{"compound": "CaCu2Si", "space_group": "P6_3/mmc", "method": "r2SCAN, Reuss's bound at 300 K", "r2SCAN Reuss-averaged bulk modulus at 300 K [GPa]": 65.8}
{"compound": "CaFe2O4-type BaGd2O4", "method": "r2SCAN, Reuss's bound at 300 K", "r2SCAN Reuss-averaged bulk modulus at 300 K [GPa]": 111.4}
{"compound": "Zn3Ta2O8", "space_group": "C2/c", "method": "r2SCAN, Reuss's bound at 300 K", "r2SCAN Reuss-averaged bulk modulus at 300 K [GPa]": 128.3}
{"compound": "CaF2", "space_group": "Fm-3m", "method": "r2SCAN, Reuss's bound at 300 K", "r2SCAN Reuss-averaged bulk modulus at 300 K [GPa]": 82.6, "experiment": "bulk modulus = 82.74 GPa"}